{"compound": "In-Zn-O in the amorphous phase (In:Zn at. ratio 1:3)", "system": "Zn atom (bonded to 4 O; 3.86 Å from the defect) at interstitial H (charge +1; as a hydroxyl; nearest metals Zn at 2.4 Å, Zn at 2.5 Å, Zn at 2.7 Å, In at 2.8 Å and Zn at 3.0 Å)", "method": "HSE06 on r²SCAN geometries", "remark": "such values missed their lab check; a learned potential made the glass", "⁶⁷Zn NMR quadrupolar coupling parameter C_Q [MHz]": -15.9}
{"compound": "amorphous In-Ga-Zn-O (In:Ga:Zn = 1:1:4)", "system": "Zn atom (bonded to 5 O at 1.96 to 2.27 Å), defect-free, quenched sample 5", "method": "r²SCAN with semicore states", "remark": "such values missed their lab check; a learned potential made the glass", "⁶⁷Zn NMR quadrupolar coupling parameter C_Q [MHz]": -17.5}
{"compound": "amorphous Ga-Zn oxide (Ga:Zn = 2:1)", "system": "Zn atom (bonded to 4 O at 1.95 to 2.03 Å), defect-free, quenched sample 5", "method": "r²SCAN with semicore states", "remark": "such values missed their lab check; a learned potential made the glass", "⁶⁷Zn NMR quadrupolar coupling parameter C_Q [MHz]": 29.0}
{"compound": "amorphous In-Zn oxide (In:Zn = 1:2)", "system": "Zn atom (neighbours O at 1.97, 1.98, 1.98 and 2.01 Å; nearest metal Zn at 2.90 Å; 3.42 Å from the defect) at interstitial H (charge +1; as a hydroxyl; nearest metals Zn at 2.3 Å, In at 2.5 Å, In at 2.6 Å, In at 2.8 Å and In at 2.9 Å)", "method": "HSE06 on r²SCAN geometries", "remark": "such values missed their lab check; a learned potential made the glass", "⁶⁷Zn NMR quadrupolar coupling parameter C_Q [MHz]": 8.5, "asymmetry parameter η of the electric field gradient tensor": 0.76}
{"compound": "In-Zn-O in the amorphous phase (In:Zn at. ratio 1:5)", "system": "Zn atom (bonded to 4 O; 2.71 Å from the defect) at interstitial H (charge -1; as H on metal; nearest metals Zn at 1.7 Å, Zn at 1.8 Å, Zn at 2.2 Å, Zn at 2.7 Å and Zn at 2.7 Å)", "method": "HSE06 on r²SCAN geometries", "remark": "such values missed their lab check; a learned potential made the glass; usually not the lowest form at this charge", "⁶⁷Zn NMR quadrupolar coupling parameter C_Q [MHz]": 21.7}
{"compound": "Ga-Zn-O in the amorphous phase (Ga:Zn at. ratio 1:5)", "system": "Zn atom (bonded to 5 O; 2.60 Å from the defect) at interstitial H (charge -1; as a hydroxyl; nearest metals Ga at 2.4 Å, Zn at 2.6 Å, Zn at 2.7 Å, Zn at 2.8 Å and Zn at 2.8 Å)", "method": "HSE06 on r²SCAN geometries", "remark": "such values missed their lab check; a learned potential made the glass; metals trap two of the electrons, and in HSE06 such forms are almost never as stable as charge +1; includes a lasting rearrangement of the glass", "⁶⁷Zn NMR quadrupolar coupling parameter C_Q [MHz]": -18.8}
{"compound": "amorphous In-Ga-Zn-O (In:Ga:Zn = 1:1:2)", "system": "Zn atom (bonded to 4 O; 3.39 Å from the defect) at an O vacancy (charge +2; the missing O was bonded to 1 Ga and 3 Zn; nearest metals Zn at 2.1 Å, Zn at 2.3 Å, Ga at 2.9 Å, Zn at 2.9 Å and Zn at 3.4 Å)", "method": "HSE06 on r²SCAN geometries", "remark": "such values missed their lab check; a learned potential made the glass", "⁶⁷Zn NMR quadrupolar coupling parameter C_Q [MHz]": -11.2}
{"compound": "Ga-Zn-O in the amorphous phase (Ga:Zn at. ratio 1:1)", "system": "Zn atom (bonded to 4 O at 1.94 to 2.02 Å), defect-free, quenched sample 8", "method": "r²SCAN with semicore states", "remark": "such values missed their lab check; a learned potential made the glass", "⁶⁷Zn NMR quadrupolar coupling parameter C_Q [MHz]": -13.8}
{"compound": "amorphous-phase InGaZnO₄", "system": "Zn atom (neighbours O at 1.93, 1.94 and 1.94 Å; H at 1.66 Å; nearest metal Zn at 2.80 Å; 1.66 Å from the defect) at an O vacancy with one H 2.4 Å away (charge -1; as H on metal; the missing O was bonded to 3 In and 1 Ga; the metals nearest to the vacant site are Ga at 1.4 Å, In at 1.9 Å, In at 2.1 Å, In at 2.5 Å and Ga at 3.4 Å)", "method": "r²SCAN", "remark": "such values missed their lab check; a learned potential made the glass; it may ionize in a larger cell; metals trap two of the electrons, and in HSE06 such forms are almost never as stable as charge +1", "⁶⁷Zn NMR quadrupolar coupling parameter C_Q [MHz]": -12.3, "asymmetry parameter η of the electric field gradient tensor": 0.89}
{"compound": "amorphous In-Ga-Zn-O (In:Ga:Zn = 1:2:1)", "system": "Zn atom (with a share of the trapped electrons; neighbours O at 1.91, 2.16 and 2.23 Å; nearest metal Ga at 2.35 Å; 2.37 Å from the defect) at interstitial H (charge -1; as a hydroxyl; nearest metals Ga at 2.2 Å, Zn at 2.4 Å, Zn at 2.5 Å, Ga at 2.5 Å and Zn at 2.6 Å)", "method": "LAK on r²SCAN geometries", "remark": "such values missed their lab check; a learned potential made the glass; metals trap two of the electrons, and in HSE06 such forms are almost never as stable as charge +1; includes a lasting rearrangement of the glass", "⁶⁷Zn NMR quadrupolar coupling parameter C_Q [MHz]": -36.0, "asymmetry parameter η of the electric field gradient tensor": 0.37}
{"compound": "In-Zn-O in the amorphous phase (In:Zn at. ratio 2:1)", "system": "Zn atom (bonded to 4 O at 1.92 to 2.07 Å), defect-free, quenched sample 8", "method": "LAK on r²SCAN geometries", "remark": "such values missed their lab check; a learned potential made the glass", "⁶⁷Zn NMR quadrupolar coupling parameter C_Q [MHz]": 18.4}